{"formula": "CaO11P4", "sg": "Cmce", "case": "O monovacancy, site 16g at 0.13 0.15 0.6", "xc": "HSE06", "remark": "further charges may be stable", "transition level above valence band (+2/0) [eV]": 1.52, "transition level below conduction band (+2/0) [eV]": 5.89}
{"formula": "CsCa(N3)3·H2O", "sg": "P-1", "case": "H monovacancy, site 2i at 0.03 0.54 0.31", "xc": "r²SCAN with HSE06 band edges", "remark": "further charges may be stable", "zero phonon line (electron capture at charge 0) [eV]": 3.03, "relaxation energy (electron capture at charge 0) [eV]": 1.25, "mean phonon energy (electron capture at charge 0) [meV]": 72, "classical barrier to nonradiative capture (electron capture at charge 0) [eV]": 0.63, "emission peak if radiative (electron capture at charge 0) [eV]": 1.78, "emission width at 300 K (electron capture at charge 0) [eV]": 0.75}
{"formula": "AgAu2Sc", "sg": "Pmmn", "xc": "r2SCAN", "field gradient Vzz (Au) [×10²¹ V/m²]": 3.65, "field gradient's asymmetry (Au)": 0.17, "quadrupole coupling size (Au) [MHz]": 48.2, "highest NQR line (Au) [MHz]": 24.2}
{"formula": "BiSb3Te6", "sg": "Cm", "case": "electrons", "xc": "r²SCAN with spin–orbit coupling", "remark": "The undoped crystal's own electrons and holes change the coefficient by 10 μV/K or more up to 10¹⁸ per cm³ at 300 K, up to 10¹⁹ at 600 K and up to 10²⁰ at 900 K, and the second set's often at heavier doping and lower temperature too. Those values, of which some even have their sign reversed, hang on the gap, and on giving electrons and holes the same relaxation time. r2SCAN usually makes a gap too narrow. HSE06 gives these bands a gap of 0.12 eV", "highest power factor over relaxation time (600 K) [×10¹⁰ W/(m K² s)]": 21, "highest power factor over relaxation time (900 K) [×10¹⁰ W/(m K² s)]": 37}
{"formula": "IrO8P2Tl", "sg": "C2/m", "xc": "r2SCAN", "computed band gap with spin-orbit coupling [eV]": 0.22}
{"formula": "AsBi3S6", "sg": "P21/m", "xc": "r²SCAN with spin–orbit coupling", "remark": "The undoped crystal's own electrons and holes change the coefficient by 10 μV/K or more up to 10¹⁸ per cm³ at 600 K and up to 10²⁰ at 900 K, and the second set's often at heavier doping and lower temperature too. Those values, of which some even have their sign reversed, hang on the gap, and on giving electrons and holes the same relaxation time. r2SCAN usually makes a gap too narrow. HSE06 gives these bands a gap of 0.95 eV", "undoped conductivity over relaxation time (third, 300 K) [×10¹⁸ per Ω m s]": 1.2e-05}
{"formula": "Tl3BO3", "sg": "P63/m", "case": "at 300 K", "xc": "r2SCAN", "four phonon percent of heat carrying phonons scattering": 13, "tunnelling percent of conductivity": 18}
{"formula": "Au2Ga3Sc3", "sg": "P-62m", "case": "recoil-free γ-ray resonance absorption by gold-197", "xc": "r2SCAN", "quadrupole splitting (Au) [mm/s]": 1.10, "field gradient Vzz (Au) [×10²¹ V/m²]": 10.3, "field gradient's asymmetry (Au)": 0.00}
{"formula": "LaMgO6SrTa", "sg": "Pc", "case": "O monovacancy, site 2a at 0.0 0.48 0.79", "xc": "DD-RSH-CAM", "transition level below conduction band (-1/-2) [eV]": 0.60}
{"formula": "BaRuB", "sg": "P4/nmm", "xc": "r²SCAN+rVV10", "magnetic moment [μB/atom]": 0.0}
{"formula": "lead selenide (110) (Fm-3m) covered by hafnium triselenide (001) (P21/m)", "xc": "r²SCAN+rVV10 with HSE06 band edges", "remark": "this method missed its lab check", "conduction offset (film less substrate) [eV]": -0.37}
{"formula": "GaIr2Mg", "sg": "P4/mmm", "case": "recoil-free γ-ray resonance absorption by iridium-193", "xc": "r2SCAN", "quadrupole splitting (Ir) [mm/s]": -0.58, "field gradient Vzz (Ir) [×10²¹ V/m²]": -3.70, "field gradient's asymmetry (Ir)": 0.32}